Within r2SCAN+rVV10, Cd3Al2Ge3O12 garnet (remark: no self-trapped carrier was found) is found to have an electron self-trapping energy of 0.00 eV.